Calculated properties

When Sn3Se4 (C2/m) (-3% biaxial strain in the (001) plane) is calculated with DFT-HSE06, the calculated energy gap is 0.0 eV. When RuW3Ni2Co2Al8 (Fmmm) is calculated with r2SCAN+rVV10, the volume per atom is 13 Å³/atom. We ran DFT-r2SCAN on body-centered cubic Pt and found that its mean density of states in a window of roughly ±0.2 eV centred on E_F is 0.877 states/eV per atom and its Fermi-surface average of v_F is 7.550 10⁵ m/s. When BaPbTa2O6 (P4/mmm) is calculated with DFT-r2SCAN, the mean density of states in a window of roughly ±0.2 eV centred on E_F is 0.339 states/eV per atom. When B2NSb (P3m1) is calculated with rev-vdW-DF2, the calculated energy gap is 0.0 eV. When Mn3Au4In (I4/mmm) is calculated with MACE-MPA-0 (machine-learned potential) (remark: not the ground state), the volume per atom is 18 Å³/atom. We ran TASK on TaReTe4 (Pmma) and found that its strong-absorption edge at α = 10 × 10⁴ cm⁻¹ is 1.175 eV, its optical reflectivity at a wavelength of 589 nm is 38.44 %, its n at 589 nm is 4.032, its imaginary part of the refractive index at 589 nm is 0.935, its n at 193 nm is 1.682 and its imaginary part of the refractive index at 193 nm is 2.207. We ran DFT-PBEsol on Ni and found that its magnetization M is 0.6 μ_B/atom. As measured, Ni (Fm-3m) has a saturation moment per atom of 0.6 μB (bulk).